| Crystal | Symmetry | System | Method | Formation energy from the elements [eV/atom] | observed |
|---|---|---|---|---|---|
| Th3Te | C2/m | no spin | r2SCAN meta-GGA | -0.49 | - |
| RhAlGe | F-43m, #216 | - | r2SCAN meta-GGA | -0.53 | - |
| BiAsO4 | P2_1/m, #11 | - | HSE06 hybrid DFT | -1.31 | BiAsO4 (phase not stated): formation enthalpy = -1.3736 eV/atom (298.15 K) |
| CsNb5O13 | P2_1/m, #11 | - | r2SCAN meta-GGA | -2.83 | - |